At the DD-r2SCAN level, a vacancy–Se defect pair (V(Si)–Se(Si)) in c-Si (overall spin moment 2 μB when the defect charge is 0, 1 μB when it is -1) (remark: the spin is unsure; such values missed their lab check) shows a Franck–Condon relaxation energy in charge state 0 after a vertical transition from charge state -1 of 0.19 eV, a Huang–Rhys factor in charge state 0, starting from the geometry of charge state -1 of 10, an effective phonon frequency ħΩ for charge state 0 in the 0/-1 configuration coordinate diagram of 19 meV, a Franck–Condon relaxation energy in charge state -1 after a vertical transition from charge state 0 of 0.16 eV, a Huang–Rhys factor in charge state -1, starting from the geometry of charge state 0 of 8.9 and an effective phonon frequency ħΩ for charge state -1 in the 0/-1 configuration coordinate diagram of 17 meV.
According to r2SCAN-D4//ωB97X-D3(BJ), the gas-phase dissociative ionization e⁻ + ZrCl3(OSiMe3) → ZrCl3 + OSiMe3⁺ (rearranged) + 2 e⁻ (remark: not checked against measurements) has a thermochemical onset at 0 K of 11.78 eV.
According to rev-vdW-DF2, substitutional defect Ge_Sn in an unsupported SnO sheet one monolayer thick (remark: an unsure charge correction; such values missed their lab check) has a charge-state transition level (-1/-2) referenced to the VBM of 3.64 eV, a charge-state transition level (-1/-2) under the CBM of -0.59 eV, an absolute (-1/-2) transition level (vacuum level = 0) of -1.95 eV, a charge-state transition level (+2/0) referenced to the VBM of 0.02 eV, a charge-state transition level (+2/0) under the CBM of 3.03 eV and an absolute (+2/0) transition level (vacuum level = 0) of -5.56 eV.
According to rev-vdW-DF2, NH3(a) → NH2(a) + H(a) on the Ir(111) facet (remark: not checked against measurements) has a ΔEr (each adsorbed species calculated separately) of 0.30 eV.
At the PBEsol level, the band of the twist of NH2 bonded to Hf and Si (one mode per cell) at the reacting site after the step N-H* + Hf(NMe2)4 → N-Hf(NMe2)3* + HNMe2 on (0001) surface of β-Si3N4 bearing 6.0 NH2 and 6.0 NH per square nanometer (1.5 nm² per periodic cell) (remark: not checked against measurements; the product may have lower forms; rough, from few k-points) shows an IIR per cell (in-plane, x + y) of 97 km/mol.
At the DD-RSH-CAM level, Sb on S's site in 2H-WS2 (space group P63/mmc) (remark: may be too deep; this method missed its lab check) shows a charge-state transition level (0/-1) referenced to the VBM of 0.14 eV and a charge-state transition level (0/-1) under the CBM of 1.47 eV.
At the HSE06 on r2SCAN geometries level, an O atom (bonded to 2 In and 1 Zn at 1.86 to 2.06 Å) in low-density non-crystalline InGaZnO4 (mass density 5.53 g/cm³) (melt-quench model no. 8, without defects) (remark: such values missed their lab check; a learned potential made the glass) shows a ¹⁷O C_Q of 5.57 MHz.
According to LDA, wurtzite GaN co-doped with Mg (16.7% of cation sites) and Zr (16.7% of cation sites) ((0001) film, +2% biaxial strain, one Ga32Mg8Zr8N48 SQS, single-domain) (remark: not checked against measurements) has a piezoelectric tensor component e33 of 2.62 C/m2, a piezoelectric tensor component e31 of -0.42 C/m2, a piezoelectric tensor component e15 of -0.20 C/m2 and an effective piezoelectric stress coefficient e31,f of a clamped film of -1.84 C/m2.